compound	space group	system	functional	remark	result	expt.
monoclinic lanthanum lutetium oxide (LaLuO₃)	P2₁/m, No. 11	(010) face, 7.5 Å thick layer	r2SCAN meta-GGA	doubtful: the cells may differ in a second way, such as a distortion that only some of them made, so their differences needn't come from the stated change	ionization potential 4.36 eV	-
monoclinic W₂MoS₃Se₃	Cm, No. 8	two-dimensional crystal, 1-layer slab	HSE06@PBE	doubtful	CBM depth below vacuum 3.16 eV	-
NbSiAs	P4/nmm	(100) surface, 7.0 Å film	r2SCAN meta-GGA	doubtful: it includes the strain energy of another functional's geometry	γ_surf 2.00 J/m2	-
hexagonal Rh₃CuPd₂	P6̄2m, No. 189	-	GGA-PBE	-	formation enthalpy 0.11 eV/atom	-
half-Heusler YNiBi	F-43m	neutral B interstitial, 24-atom cell	GGA-PBEsol	-	largest displacement of a host atom 0.100 Å	-
tetragonal RuNiAl₂	P4/mmm, No. 123	Al_Ru⁰ defect, relative to the pure elements, supercell of 32 atoms	GGA-PBE	-	defect formation enthalpy ΔHf 1.40 eV	-
Mg3P2	P-3m1	(10-11) surface, 12.5 Å film	GGA-PBE	-	CBM depth below vacuum 4.13 eV	-
wurtzite gallium nitride	-	-	PBEsol+D3	-	calculated minimum direct energy gap 1.807 eV	band gap = 3.4 eV (hexagonal)
B1 indium nitride	-	(110) face, 21.4 Å thick layer	MACE-MPA-0 (machine-learned potential)	-	γ_surf 1.39 J/m2	-
TiZrPTe2	C2/m	sheet, 2 layers	PBE+D3(BJ)	-	energy of cleavage 0.60 J/m2	-
rhombohedral ferric oxide (Fe₂O₃)	R3̄c, No. 167	(101̄1) face, 5.8 Å thick layer	GGA-PBEsol	-	magnetization M 0.79 μ_B/atom	-
orthorhombic hafnium (Hf)	Cmcm, No. 63	Zr_Hf defect, biaxial ε∥ = +0.75% on (101̄0), 6.25% Zr	GGA-PBEsol	-	mean density of states in a window of roughly ±0.4 eV centred on EF 0.910 states/eV per atom	-
LaZrBr2	R3m	sheet, 3 layers	vdW-DF-C09	doubtful	vacuum work function 4.24 eV	-
rhombohedral GaAlO₃	R3̄, No. 148	(0001) face, 4.4 Å thick layer	DFT-LDA	doubtful: it includes the strain energy of another functional's geometry	γ_surf 1.41 J/m2	-
fluorite-type LuH2	Fm-3m	(111) surface, 5.8 Å film	PBE+D3	doubtful: it includes the strain energy of another functional's geometry	γ_surf 1.26 J/m2	-
WSTe	R3m	sheet, 2 layers	DFT-LDA	doubtful	vacuum work function 5.94 eV	-